Calculated properties

When HfO₂ (polar orthorhombic Pca2₁) doped with Er on 6.25% of the cation sublattice and charge-balanced by vacancies on 1.56% of O sites ((001)-oriented film, ε = -2% (biaxial), one Hf₃₀Er₂O₆₃ special quasirandom structure, monodomain, x1 along the long cell axis, x3 along P referenced to fluorite) is calculated with r²SCAN+rVV10 (remark: not checked against measurements), the stress-form piezoelectric constant (e33) is -0.82 C/m2, the stress-form piezoelectric constant (e31) is -0.69 C/m2, the stress-form piezoelectric constant (e32) is -1.46 C/m2, the stress-form piezoelectric constant (e15) is 0.01 C/m2 and the stress-form piezoelectric constant (e24) is 0.75 C/m2.
We ran PBE0-D3(BJ) on gaseous ScCl3(OH2) and found that its shortest Sc-Cl bond length (center to ligand) is 2.284 Å, its d_max(Sc-Cl), center to ligand is 2.300 Å, its Sc-L bond length (L bound through O) is 2.178 Å, its IAO partial charge of the central Sc atom is 1.26 e and its q(Sc) of the central atom from Bader analysis is 2.02 e.
When the complex formed by carbon at the oxygen position and silicon at the hafnium position (CO–SiHf) in monoclinic hafnium oxide (charge +4, at a 3-fold site of O, C1 symmetry, atom: the defect's C, with 2 O and 1 Si as neighbours) is calculated with r2SCAN, the on-site force constant along the stiffest axis (all other atoms fixed) is 69.3 eV/Å², the second-largest eigenvalue of the single-atom Hessian (all other atoms frozen) is 58.1 eV/Å² and the on-site force constant along the softest direction (all other atoms fixed) is 16.6 eV/Å².
When the Σ5 (310)[001] symmetric tilt grain boundary in bcc V is calculated with r²SCAN + Landauer transport (remark: this method missed its lab check; may be that of a magnetically ordered state, which other functionals don't give; may not be converged; its magnetic state is unsure), the area-normalized resistance is 0.711 fΩ m², the mean probability of electron backscattering at the interface is 60.6 % and the Landauer conductance per unit area is 0.8526 ×10¹⁵ S/m².
When the reaction AlMe3 → AlCH3* + CH3* + CH3* (in which further bonds part too; AlMe3 = trimethylaluminium) on bare Ru(0001) (1.01 nm² cell, gas at 10 Pa) is calculated with transition-state theory on r²SCAN+rVV10 (remark: this method missed its lab check on sticking probabilities; an upper limit; no saddle was found; other bonds change too), the base-10 logarithm of the per-site net rate in s⁻¹ at 150 °C, assuming no competing reactions is 4.5, the base-10 logarithm of the per-site net rate in s⁻¹ at 250 °C, assuming no competing reactions is 4.4, the base-10 logarithm of the per-site net rate in s⁻¹ at 350 °C, assuming no competing reactions is 4.4 and the base-10 logarithm of the per-site net rate in s⁻¹ at 450 °C, assuming no competing reactions is 4.4.
We ran ωB97M-V/SMD//B3LYP-D4 on the aqueous oxidation of the In-P bond of InCl2(H2O)-PH2 (a cluster model of InP) by H2O2 (3 further explicit waters, etchant at 1 mol/L, multistep oxidation) (remark: this method missed its lab check; includes the metal's uptake of water; the metal may hold too few waters) and found that its electronic energy of the entrance-channel complex relative to the separated-reactant asymptote is -48.9 kJ/mol, its electronic energy of the first transition state relative to the separated reactants (H transfer) is 38.1 kJ/mol, its electronic energy of the first intermediate relative to the separated reactants (with the bond whole and no new group other than water on the metal) is -27.2 kJ/mol, its electronic energy of the second transition state relative to the separated reactants (In-O forms and H transfer) is 29.0 kJ/mol, its ΔEel of INT2 vs. separated reactants (scissile bond intact, new non-aqua ligand on the metal) is -33.5 kJ/mol and its relative electronic energy of the product complex (separated reactants set to zero) is -395.6 kJ/mol.
When the dissociative attachment process e + ScCl₂I → Cl⁻ + ScClI in the gas phase is calculated with CCSD(T)//ωB97X-D3(BJ) (remark: not checked against measurements), the minimum energy thermochemically required for the reaction at 0 K is 1.83 eV.
We ran r²SCAN ΔSCF on HSE06 geometries on a Si atom (bonded to 1 O at 1.68 Å and 3 Si at 2.34 to 2.40 Å; 2.0 Å from the defect's centre; 2.7 Å into the Si from the interface) at a regular Si-Si bond with added Cl (charge +1; 1.5 Å into the Si from the interface) in a stack of SiO2 on Si(001) (model 2) (remark: atoms' shifts narrowly missed their lab check; one small model of the interface; the named bond stays whole, and another breaks; the frozen core made Si's shifts 12% too large in test molecules) and found that its Si 2p BE shift vs. the same atom without the defect is 0.52 eV.
When a Ta atom (bonded to 5 Cl, and to O of the surface) of intact adsorbed TaCl5 on dried a-SiO₂ slab with a free OH coverage of 1.4 nm⁻² and strained Si exposed at the surface (at a coverage of 0.69/nm²) is calculated with r²SCAN ΔSCF on r²SCAN+rVV10 geometries (remark: its lab check passed, but had no case like this; one small patch, and a learned potential made the glass; the surface is metastable, as it has a lower form; its calibration, in a metal, may not carry over; at best metastable, as a reacted form is lower; a bond of the surface opens; less sure for a transition metal in a compound), the Ta 4f7/2 XPS peak position on a binding-energy scale zeroed at the adsorbate-free surface's vacuum level and calibrated with one measured line is 31.53 eV.
When the reaction Ti(N(CH3)2)2* → Ti(CH3NCH2)(N(CH3)2)* + H* on Si/Ti-terminated C54-TiSi2(131) (axes a < b < c) is calculated with optB88-vdW//rev-vdW-DF2 (remark: this method puts whole depositions too far uphill), the reaction energy with each species adsorbed separately is 0.17 eV.
When a free-standing (112) film of 8 cation layers cut from tetragonal (P42/nmc) ZrO2 (indexed on a 3.6 × 3.6 × 5.2 Å cell, with 1 × (3 O replaced by 2 N) on each face per 37 Å² cell) is calculated with r²SCAN+rVV10 (remark: not checked against measurements; it may have no barrier to the lower form; only metastable), the ECN of cation layer 1 from the higher-vacuum-level face is 4.8, the ECN of cation layer 2 from the higher-vacuum-level face is 6.4, the ECN of cation layer 3 from the higher-vacuum-level face is 7.0, the ECN of cation layer 4 from the higher-vacuum-level face is 6.1, the ECN of cation layer 5 from the higher-vacuum-level face is 6.6 and the ECN of cation layer 6 from the higher-vacuum-level face is 6.3.
When the gas-phase dissociative ionization e⁻ + Ru(allyl)I(CO)3 → RuI(CO)3 + allyl⁺ + 2 e⁻ is calculated with r²SCAN-D4//ωB97X-D3(BJ) (remark: not checked against measurements), the minimum energy thermochemically required for the reaction at 0 K is 10.70 eV.
When m-ZrO₂ (space group P21/c) with substitutional Al at 3.12% and Ga at 3.12% of cation sites plus charge-compensating vacancies at 1.56% of O sites (fully relaxed, single Zr₃₀AlGaO₆₃ SQS) is calculated with HSE06 on r²SCAN+rVV10 geometries (remark: not checked against measurements), the energy relative to the polar orthorhombic Pca2_1 phase is -61.6 meV per formula unit.
We ran r2SCAN on Mg on In's site near the interface of amorphous HfO2 on amorphous In2O3 (3.0 Å into the amorphous In2O3 from interface 1) (remark: one site in one model; the glass itself may hold the carrier; includes a wider rearrangement of the stack; the same calculation in HSE06 missed its lab check) and found that its (+1/-1) charge transition level above the a-In₂O₃ VBM is 0.64 eV.
We ran r2SCAN on an O atom (bonded to 1 In, 1 Ga and 2 Zn at 1.91 to 2.13 Å) in amorphous oxide with a metal composition of In:Ga:Zn = 3:1:2 (quenched, defect-free, sample ID 2) (remark: such values missed their lab check; a learned potential made the glass) and found that its nuclear quadrupole coupling constant C_Q of ¹⁷O is -2.10 MHz and its η (EFG) is 0.77.
We ran r2SCAN on rhombohedral nickel subsulfide (r2SCAN lattice parameters and atomic positions) and found that its Sharvin conductance per unit area through the (0001) plane is 0.389 ×10¹⁵ S/m², its Sharvin conductance per unit area through the (10-10) plane is 0.398 ×10¹⁵ S/m², its Sharvin conductance per unit area through the (11-20) plane is 0.400 ×10¹⁵ S/m² and its Sharvin conductance per unit area through the (10-11) plane is 0.414 ×10¹⁵ S/m².